DFT results

SrCuTaS₄ (space group P2₁/m, no. 11), Pd substitutional on Cu (Pd_Cu), sublattice concentration 1/4; r2SCAN+D3(BJ)-ATM (remark: doubtful: it relaxed to a cell whose proportions differ from the given one's by over 8%); substitution energy: 0.78 eV
SrZn₂P₂ (space group P-3m1, no. 164), Cu substitutional on Zn (Cu_Zn), sublattice concentration 1/12; PBEsol; substitution energy: 0.67 eV
Zn₂SeMoO₇ (space group P2₁, no. 4), P substitutional on O (P_O) (site 6 of 7), sublattice concentration 1/28; PBEsol; substitution energy: 5.28 eV
Ti₄Mo₂Si₅ (space group C2/c, no. 15), C substitutional on Si (C_Si) (next to 4 Mo, 2 Si and 4 Ti), sublattice concentration 1/20; HSE06; substitution energy: 3.65 eV
Ta₄W₃Mo (space group Pmmm, no. 47), Nb substitutional on Ta (Nb_Ta) (next to 4 Mo and 4 W), sublattice concentration 1/16; r2SCAN; substitution energy: 0.13 eV
karrooite (magnesium dititanate) (space group Cmcm, no. 63), Si substitutional on O (Si_O) (next to 2 Mg and 2 Ti), sublattice concentration 1/30; mBEEF (remark: doubtful: it includes the strain energy of another functional's geometry); substitution energy: 10.97 eV
Pb4Se3Te (space group P4/mmm), P substituting for Te, 1 in 4; MACE-MPA-0 (machine-learned potential); substitution energy: 1.35 eV
Mg₄SeTe₃ (space group R3m, no. 160), As substitutional on Se (As_Se), sublattice concentration 1/4; HSE06 (remark: doubtful: it includes the strain energy of another functional's geometry); substitution energy: 2.79 eV
Fe₄CoPt₃ (space group C2/m, no. 12), Pd substitutional on Pt (Pd_Pt) (next to 4 Co and 8 Fe), sublattice concentration 1/12; PBEsol; substitution energy: 0.49 eV
L12 Ni₃Ge, In substitutional on Ge (In_Ge), sublattice concentration 1/8; r2SCAN+SOC; substitution energy: 1.00 eV
Pd₅Al₃ (space group Pbam, no. 55), Li substitutional on Al (Li_Al) (8-fold site), sublattice concentration 1/12; r2SCAN+rVV10; substitution energy: 0.89 eV
SrRuSn₃ (space group I4mm, no. 107), Ga substitutional on Sn (Ga_Sn) (6-fold site), sublattice concentration 1/15; r2SCAN; substitution energy: -0.03 eV
AgCu₂PS₄ (space group Pmn2₁, no. 31), Sb substitutional on S (Sb_S) (site 1 of 3), sublattice concentration 1/16; LDA (remark: doubtful: it includes the strain energy of another functional's geometry); substitution energy: 2.14 eV
Ag2HgGeS4 (space group I-42m), Se substituting for S, 1 in 16; HSE06 (remark: doubtful: it includes the strain energy of another functional's geometry); substitution energy: 0.07 eV
L12-ordered Au₃Cu, Al substitutional on Cu (Al_Cu), sublattice concentration 1/8; PET-MAD-S 1.6 (machine-learned potential); substitution energy: -0.65 eV
TaW₃Mo₄ (space group Pmmm, no. 47), Re substitutional on Mo (Re_Mo) (next to 8 W), sublattice concentration 1/16; PBEsol; substitution energy: 0.01 eV
Ru₂PtGa₃ (space group P4/mmm, no. 123), Mn substitutional on Ru (Mn_Ru), sublattice concentration 1/8; r2SCAN; substitution energy: 0.27 eV
CaZnIn (space group Pnma, no. 62), Cd substitutional on In (Cd_In), sublattice concentration 1/8; r2SCAN+D3(BJ); substitution energy: 0.43 eV
In₆P₃As₂Sb (space group P1, no. 1), Te substitutional on As (Te_As), sublattice concentration 1/6; r2SCAN (remark: doubtful); substitution energy: 0.61 eV
K₂ScBiTe₄ (space group P2/m, no. 10), Se substitutional on Te (Se_Te) (next to 2 Bi, 3 K and 1 Sc), sublattice concentration 1/16; r2SCAN+SOC (remark: doubtful: it includes the strain energy of another functional's geometry); substitution energy: -0.46 eV
cinnabar-type cadmium telluride (space group P3₁21, no. 152), Bi substitutional on Cd (Bi_Cd), sublattice concentration 1/12; PET-MAD-S 1.6 (machine-learned potential) (remark: doubtful: the cell's symmetry or starting geometry may have kept it from a lower structure); substitution energy: 1.73 eV
tetragonal Pt₃Al (space group P4/mbm, no. 127), Sn substitutional on Pt (Sn_Pt) (site 3 of 3), sublattice concentration 1/24; LAK (remark: doubtful: it includes the strain energy of another functional's geometry); substitution energy: -0.11 eV
KGaPo2 (space group I4/mcm), Ge substituting for Ga, 1 in 8; BEEF-vdW (remark: doubtful: it includes the strain energy of another functional's geometry); substitution energy: 0.74 eV
cubic Laves phase TiCo₂, Nb substitutional on Ti (Nb_Ti), sublattice concentration 1/8; PBEsol; substitution energy: 0.48 eV
Ba₂CdAsBi (space group Cmc2₁, no. 36), Ge substitutional on As (Ge_As), sublattice concentration 1/6; r2SCAN+D3(BJ); substitution energy: 1.82 eV
pyrite-type SiN₂, As substitutional on Si (As_Si), sublattice concentration 1/8; LAK (remark: doubtful: it includes the strain energy of another functional's geometry); substitution energy: 6.14 eV
Y₆Bi₂Sb₃Te (space group P-1, no. 2), In substitutional on Sb (In_Sb) (site 1 of 2), sublattice concentration 1/9; BEEF-vdW (remark: doubtful: it includes the strain energy of another functional's geometry); substitution energy: 2.03 eV
Sc₄InN₃ (space group P6₃/mmc, no. 194), vanadium substitutional on Sc (3-fold site), sublattice concentration 1/24; PBEsol (remark: doubtful); substitution energy: 1.51 eV
Al₇N₄P₃ (space group Cm, no. 8), Se substitutional on P (Se_P) (site 3 of 3), sublattice concentration 1/6; r2SCAN+D4; substitution energy: 0.52 eV
BiInMn₂O₆ (space group R3, no. 146), Sb substitutional on Bi (Sb_Bi), sublattice concentration 1/4; HSE06; substitution energy: -1.71 eV
D022 vanadium trialuminide, Zn substitutional on vanadium (Zn_V), sublattice concentration 1/9; PBEsol; substitution energy: 2.04 eV
NiAs-type scandium monotelluride, Pb substitutional on Sc (Pb_Sc), sublattice concentration 1/24; PBEsol; substitution energy: 2.79 eV